crystal & symmetry & case & functional & mass density [g/cc] & average nearest-neighbor distance ⟨d$_{NN}$⟩ [Å] & cell parameter a [Å] & unit cell dimension b [Å] & c-axis length [Å] & mean nearest-neighbour (NN) distance of silicon for a coordination number of 5 [Å] \\
\hline
Co$_4$GeSiY$_2$ & Amm2 & 1/1 SL & PBEsol & 7.007 & 2.413 & 3.807 & 3.885 & 16.48 & 2.266 \\